Computed values

Formula & Symmetry & Case & Theory & Remark & Result \\
\hline
Hf2Mn3Ga & R-3m, no. 166 & - & r²SCAN-L & - & density of states within about 0.4 eV of the Fermi level 1.045 states/eV per atom \\
Mg2Sn2P3As & C2, no. 5 & In_Mg, 1 of 12 replaced & r2SCAN & - & calculated widest gap near the Fermi level 1.379 eV; calculated gap between filled and empty levels 0.000 eV \\
CaZnO2 & Pnma & Ag substituting for Ca, 1 in 8 & AM05 & - & net spin moment of the cell 1 μB; largest spin moment on one atom 0.313 μB \\
Nb4W3Mo2(10-10) slab & P-3m1, no. 164 & slab thickness = 3.9 Å & HSE06 & - & density of states within about 0.2 eV of the Fermi level 0.714 states/eV per atom \\
Ti4AlSiN2(11-20) slab & P-6m2, no. 187 & slab thickness = 5.9 Å & r2SCAN & - & work function 3.53 eV \\
Sc3GaCN & P-3m1, no. 164 & Ge_Ga, 1 of 6 replaced & PBEsol & - & density of states within about 0.4 eV of the Fermi level 0.549 states/eV per atom \\
BaIrPtS4O2 & C2, no. 5 & - & LDA & - & calculated band gap 0.00 eV \\
CuZnP2O7 & C2, no. 5 & Vac_P×, 33-atom supercell & r2SCAN & - & mean outward shift of the defect site's first shell of neighbours 0.012 Å; largest shift of a host atom 0.722 Å \\
AuSn4Sb3 & Pmn21 & (110) surface, 12.0 Å film & r2SCAN & - & electron affinity 4.30 eV \\
Hf2TiSiC4 & P3m1, no. 156 & - & PBEsol & - & energy of formation -0.12 eV per atom \\
VW3Rh8 & C2/m, no. 12 & - & SOGGA11 & - & density of states within about 0.4 eV of the Fermi level 0.852 states/eV per atom \\
Cs2TaBr6 & Fm-3m & neutral Ta interstitial, 36-atom cell, from the pure elements & LDA & doubtful: it includes the strain energy of another functional's geometry & defect formation energy 2.70 eV \\
ScZrGe & P4/nmm & - & LDA & - & calculated band gap 0.00 eV \\
NbW4Mo5 & P4/mmm & - & PET-MAD-S 1.6 (machine-learned potential) & - & shear modulus (Hill average) 94.22 GPa; Young's modulus (Hill average) 245.1 GPa; elastic constant C11 347.1 GPa; elastic constant C12 136.0 GPa; elastic constant C13 133.9 GPa; elastic constant C33 340.5 GPa \\
ZrTaSnSe6 & Cm & - & r2SCAN & - & density of states within about 0.2 eV of the Fermi level 0.240 states/eV per atom \\
CaCuAl & I4/mmm, no. 139 & - & LDA & - & density of states within about 0.4 eV of the Fermi level 0.401 states/eV per atom \\
CaScSe2(1 0 0) slab & P4/nmm, no. 129 & slab thickness = 7.9 Å & vdW-DF-cx & doubtful: it includes the strain energy of another functional's geometry & surface energy 1.01 J/m² \\
Ni2ZrSnO6 & R3 & neutral Zr-on-Ni antisite (site 1 of 2), 40-atom cell & r2SCAN & not the ground state & mean outward shift of the defect site's first shell of neighbours -0.009 Å; largest shift of a host atom 0.134 Å \\
RuIr7 & Fm-3m & Mn substituting for Ir (next to 12 Ir), 1 in 28 & r2SCAN & - & density of states within about 0.4 eV of the Fermi level 0.922 states/eV per atom; spin polarisation near the Fermi level -0.47 %; largest spin moment on one atom 3.572 μB \\
Ti2NbCo & - & (110) thin film, about 8 Å thick, orientation given in the ordered crystal's axes, with iron in place of the outermost cobalt & BEEF-vdW & - & work function 4.27 eV \\
CoCuSn6(10-10) slab & R-3, no. 148 & slab thickness = 5.3 Å & BEEF-vdW & - & density of states within about 0.2 eV of the Fermi level 0.742 states/eV per atom \\
PdAu4Ag5 & P4/mmm, no. 123 & - & r2SCAN & - & lattice constant a 2.877 Å; lattice constant c 20.65 Å \\
Cs4Te5Se & Cm & - & HSE06@PBE & - & calculated band gap 1.09 eV \\
tantalum phosphide (TaP) & I41md, no. 109 & Mn_Ta, 25% Mn doping & r2SCAN & - & lattice constant a 3.293 Å; lattice constant c 11.44 Å; mean distance from the doped site to its 6 nearest neighbours 2.509 Å; change in volume per atom -1.478 % \\
TiTaWAl & P4mm, no. 99 & - & WC & - & density of states within about 0.2 eV of the Fermi level 0.574 states/eV per atom; mean Fermi velocity 2.909 10⁵ m/s \\
Mg2Pd2In3(1 0 0) slab & C2/m, no. 12 & slab thickness = 13.7 Å & PBEsol & - & work function 4.11 eV \\
Y3N2 & R-3m, no. 166 & - & HSE03 & - & density of states within about 0.2 eV of the Fermi level 0.500 states/eV per atom \\
SnAu & Pm-3m & - & PBEsol & - & density of states within about 0.2 eV of the Fermi level 0.416 states/eV per atom; mean Fermi velocity 12.90 10⁵ m/s \\
RuPtCuAl & Pmmm, no. 47 & - & PBEsol & - & density of states within about 0.4 eV of the Fermi level 0.730 states/eV per atom \\
YPSe4 & P-1, no. 2 & - & r²SCAN+D3(BJ)-ATM & doubtful & hole mass (harmonic mean over directions) 1.154 m_e \\
La3Cu & Imm2 & (100) surface, 9.0 Å film & BEEF-vdW & - & work function 3.08 eV \\
HfPt4Se9Te & P3m1 & neutral Pt vacancy (site 2 of 4), 45-atom cell & HSE06+D3(BJ) & - & density of states within about 0.4 eV of the Fermi level 0.217 states/eV per atom \\